Computed values

[r²SCAN on HSE06 geometries] wurtzite AlN, silver-on-aluminum substitution, charge 0, spin 1, about C1 symmetry, nucleus: Al with 4 N at 1.87 to 1.89 Å, 1.87 Å from the atom with the most spin, the lower in axial coupling's size of 2 such (remark: the isotropic part lacks core polarization): isotropic hyperfine parameter a for ²⁷Al = -9.09 MHz, axial part b of the aluminum-27 hyperfine interaction (A∥ = A_iso + 2b) = 0.24 MHz
[PBEsol on HSE06 geometries] α-Al₂O₃ (R3̄c), lead-on-aluminum substitution, charge 0, spin 1/2, about C3 symmetry, nucleus: Al with 6 O at 1.81 to 1.99 Å, 3.17 Å from the atom with the most spin, mean of 3 alike (remark: the isotropic part lacks core polarization): isotropic hyperfine parameter a for ²⁷Al = -4.14 MHz, axial part b of the aluminum-27 hyperfine interaction (A∥ = A_iso + 2b) = 0.39 MHz